Computed values

Calculations on the hafnium nickel arsenide HfNi2As (space group P63/mmc) with r²SCAN yield a modulus of elasticity in shear of 72.7 GPa, an elastic modulus (E) of 192 GPa, a Poisson's coefficient ν of 0.32, a density ρ of 11 g/cm3, a bulk modulus B of 180 GPa and a universal elastic anisotropy index of 0.22. With r²SCAN, we obtain for CeIrAlH2 (space group P63/mmc) a modulus of elasticity in shear of 39.8 GPa, an elastic modulus (E) of 105 GPa, a Poisson's coefficient ν of 0.32, a density ρ of 8.60 g/cm3, a bulk modulus B of 89.9 GPa and a universal elastic anisotropy index of 1.2. With r²SCAN+rVV10, we obtain for Ba3InBi3 (space group Cmce) a modulus of elasticity in shear of 14.3 GPa, an elastic modulus (E) of 37.1 GPa, a Poisson's coefficient ν of 0.30, a density ρ of 6.53 g/cm3, a bulk modulus B of 30.2 GPa and a universal elastic anisotropy index of 0.43. Calculations on the calcium indium aluminum selenide Ca2InAlSe5 (space group Cmc21) with r²SCAN+rVV10 yield a modulus of elasticity in shear of 20.8 GPa, an elastic modulus (E) of 54.2 GPa, a Poisson's coefficient ν of 0.30, a density ρ of 4.68 g/cm3, a bulk modulus B of 45.3 GPa and a universal elastic anisotropy index of 1.9. With r²SCAN, we obtain for intermetallic Y5Ir3 (space group P4/ncc) a modulus of elasticity in shear of 30.2 GPa, an elastic modulus (E) of 81.5 GPa, a Poisson's coefficient ν of 0.35, a density ρ of 8.97 g/cm3, a bulk modulus B of 88.5 GPa and a universal elastic anisotropy index of 0.23. With r²SCAN, we obtain for Ni6In2C (space group P4/mmm) a modulus of elasticity in shear of 65.3 GPa, an elastic modulus (E) of 174 GPa, a Poisson's coefficient ν of 0.34, a density ρ of 9.18 g/cm3, a bulk modulus B of 176 GPa and a universal elastic anisotropy index of 0.27. Calculations on PrScO3 (space group Pnma) with r²SCAN yield a modulus of elasticity in shear of 87.6 GPa, an elastic modulus (E) of 225 GPa, a Poisson's coefficient ν of 0.28, a density ρ of 5.91 g/cm3, a bulk modulus B of 171 GPa and a universal elastic anisotropy index of 0.06. In experiments on PrScO3 (Pnma), the density is 5.965 g/cm³ (perovskite, from unit-cell volume). With r²SCAN, we obtain for intermetallic MgFePt6 (space group P4/mmm) a modulus of elasticity in shear of 90.0 GPa, an elastic modulus (E) of 238 GPa, a Poisson's coefficient ν of 0.32, a density ρ of 17.4 g/cm3, a bulk modulus B of 225 GPa and a universal elastic anisotropy index of 0.42. With r²SCAN, we obtain for intermetallic Mg2Ni2Ga (space group C2/c) a modulus of elasticity in shear of 41.4 GPa, an elastic modulus (E) of 108 GPa, a Poisson's coefficient ν of 0.30, a density ρ of 5.19 g/cm3, a bulk modulus B of 87.4 GPa and a universal elastic anisotropy index of 0.41. Calculations on Cs3Sn2(SO4)2Cl3 (space group C2/m) with r²SCAN yield a modulus of elasticity in shear of 9.2 GPa, an elastic modulus (E) of 24.0 GPa, a Poisson's coefficient ν of 0.30, a density ρ of 3.63 g/cm3, a bulk modulus B of 18.8 GPa and a universal elastic anisotropy index of 0.86. With r²SCAN+rVV10, we obtain for C6H4BrHgNO2 (space group C2/c) a modulus of elasticity in shear of 7.3 GPa, an elastic modulus (E) of 19.2 GPa, a Poisson's coefficient ν of 0.32, a density ρ of 3.65 g/cm3, a bulk modulus B of 14.5 GPa and a universal elastic anisotropy index of 7.4. With r²SCAN, we obtain for Y2Zn16In (space group R3m) a modulus of elasticity in shear of 61.6 GPa, an elastic modulus (E) of 151 GPa, a Poisson's coefficient ν of 0.23, a density ρ of 7.36 g/cm3, a bulk modulus B of 92.6 GPa and a universal elastic anisotropy index of 0.01.